Calculated properties

Q: What does r²SCAN+rVV10 give for the reaction 1/2 I2(g) → I(surface) on aluminum (110) surface, bare before adsorption, with 2.2 × 10¹⁴ I atoms/cm² adsorbed (0.90 nm² cell) (remark: this method missed its lab check)?
A: The mean reaction energy (from zero up to this coverage) is -1.77 eV and the mean reaction energy (from 1.1 per nm² up to this coverage) is -1.80 eV.